Q: What does r²SCAN give for Ir4PdPt3 (space group I4/mmm)?
A: The wavenumber of the lowest-lying optical phonon at the Brillouin zone centre (negative if imaginary) is 72.19 cm⁻¹.

Task: estimate the AM05 result for Sn4CuNi (space group P4/mmm) (+2.4% shear strain between [110] and [001]).
Answer: density of electronic states g(E) within roughly 0.2 eV on either side of the Fermi level 0.365 states/eV per atom, strain energy Es 1.029 meV atom⁻¹ and shearing stress 0.631 GPa

Task: estimate the LAK result for Ir2HfMg (space group Fm-3m) (on the lattice of MgTiIr2).
Answer: density of electronic states g(E) within roughly 0.2 eV on either side of the Fermi level 0.032 states/eV per atom

Q: What does rVV10 give for Lu2In2Se5S (space group Cm)?
A: The average volume per atom is 28.2 Å³/atom.